According to r2SCAN, the Σ9 (114)[1-10] symmetric tilt grain boundary in bcc Fe (remark: r2SCAN probably overstates its magnetism) has a distance of closest approach between Fe atoms of 2.35 angstrom.